Computed values

When gaseous MoFCl2⁻ (quintet, anion of: dichlorofluoromolybdenum) is calculated with ωB97X-D3(BJ), the Hirshfeld partial charge on molybdenum is 0.30 e, the Hirshfeld partial charge on fluorine is -0.39 e, the partial charge per Cl atom (Hirshfeld) is -0.46 e, the Hirshfeld spin density on Mo is 3.60, the Hirshfeld spin density on F is 0.13 and the integrated spin density on each Cl atom (Hirshfeld partitioning) is 0.14.
We ran ωB97X-D3(BJ) on gaseous MoCl5(NMe3)⁻ (triplet, anion of: pentachloro(trimethylamine)molybdenum) and found that its Hirshfeld partial charge on molybdenum is 0.55 e, its minimum Hirshfeld charge on a single Cl atom is -0.34 e, its most positive chlorine Hirshfeld atomic charge is -0.30 e, its Hirshfeld charge on the trimethylamine ligand is -0.02 e, its Hirshfeld spin density on Mo is 1.63 and its lowest Hirshfeld spin population on a single Cl atom is 0.05.
When gaseous Mo(acac)2 (name: bis(acetylacetonato)molybdenum) is calculated with ωB97X-D3(BJ), the Hirshfeld partial charge on molybdenum is 0.48 e, the Hirshfeld charge on each acetylacetonato ligand is -0.24 e, the Hirshfeld spin density on Mo is 3.53 and the Hirshfeld spin population on each acetylacetonato ligand is 0.24.
We ran ωB97X-D3(BJ) on gaseous MoO2(NH2)2⁺ (doublet, cation of: diamidodioxomolybdenum) and found that its Hirshfeld partial charge on molybdenum is 1.04 e, its partial charge per O atom (Hirshfeld) is -0.27 e, its Hirshfeld charge of the most electron-rich amido ligand is 0.10 e, its highest charge on a coordinated NH₂ group from Hirshfeld population analysis is 0.40 e, its Hirshfeld spin density on Mo is -0.06 and its integrated spin density on each O atom (Hirshfeld partitioning) is 0.01.
We ran ωB97X-D3(BJ) on gaseous MoOF (name: fluorooxomolybdenum) and found that its Hirshfeld partial charge on molybdenum is 0.67 e, its Hirshfeld partial charge on oxygen is -0.36 e, its Hirshfeld partial charge on fluorine is -0.31 e, its Hirshfeld spin density on Mo is 2.95, its Hirshfeld spin density on O is 0.00 and its Hirshfeld spin density on F is 0.05.
We ran ωB97X-D3(BJ) on gaseous Mo(OH)2⁺ (quartet, cation of: dihydroxomolybdenum) and found that its Hirshfeld partial charge on molybdenum is 1.03 e, its Hirshfeld (stockholder) charge on each hydroxo group is -0.02 e, its Hirshfeld spin density on Mo is 2.95 and its integrated spin density per hydroxyl ligand (Hirshfeld partitioning) is 0.02.
We ran ωB97X-D3(BJ) on gaseous MoOS⁻ (quartet, anion of: oxosulfidomolybdenum) and found that its Hirshfeld partial charge on molybdenum is 0.15 e, its Hirshfeld partial charge on oxygen is -0.50 e, its Hirshfeld partial charge on sulfur is -0.65 e, its Hirshfeld spin density on Mo is 2.93, its Hirshfeld spin density on O is 0.03 and its Hirshfeld spin density on S is 0.04.
We ran ωB97X-D3(BJ) on gaseous MoCl2(CO)3 (name: tricarbonyldichloromolybdenum) (remark: a ground state's spin is unsure) and found that its Hirshfeld partial charge on molybdenum is 0.46 e, its minimum Hirshfeld charge on a single Cl atom is -0.23 e, its most positive chlorine Hirshfeld atomic charge is -0.20 e, its minimum Hirshfeld charge on a single CO ligand is -0.01 e and its highest net charge on an individual carbonyl ligand from Hirshfeld population analysis is 0.00 e.
We ran ωB97X-D3(BJ) on gaseous Mo(acac)2⁻ (quartet, rearranged, anion of: bis(acetylacetonato)molybdenum) (remark: a ground state's spin is unsure) and found that its Hirshfeld partial charge on molybdenum is 0.50 e and its Hirshfeld spin density on Mo is 2.62.
When gaseous MoH2Cl3⁻ (triplet, anion of: trichlorodihydridomolybdenum) is calculated with ωB97X-D3(BJ), the Hirshfeld partial charge on molybdenum is 0.36 e, the partial charge per H atom (Hirshfeld) is -0.12 e, the minimum Hirshfeld charge on a single Cl atom is -0.41 e, the most positive chlorine Hirshfeld atomic charge is -0.34 e, the Hirshfeld spin density on Mo is 1.70 and the integrated spin density on each H atom (Hirshfeld partitioning) is 0.00.
When gaseous MoCpBr⁻ (doublet, anion of: bromo(cyclopentadienyl)molybdenum) is calculated with ωB97X-D3(BJ), the Hirshfeld partial charge on molybdenum is 0.07 e, the charge on the Cp moiety from Hirshfeld population analysis is -0.63 e, the Hirshfeld partial charge on bromine is -0.43 e, the Hirshfeld spin density on Mo is 0.85, the Hirshfeld ρ_spin(Cp) is 0.14 and the Hirshfeld spin density on Br is 0.00.
We ran ωB97X-D3(BJ) on gaseous Mo(NtBu)2(NMe2)2⁺ (doublet, cation of: bis(tert-butylimido)bis(dimethylamido)molybdenum) and found that its Hirshfeld partial charge on molybdenum is 0.76 e, its Hirshfeld charge on each tert-butylimido ligand is -0.09 e, its q_min (Hirshfeld, one NMe2 ligand) is 0.06 e, its most positive Hirshfeld partial charge on a single N(CH3)2 ligand is 0.37 e, its Hirshfeld spin density on Mo is -0.11 and its lowest Hirshfeld spin population on one tert-butylimido ligand is 0.01.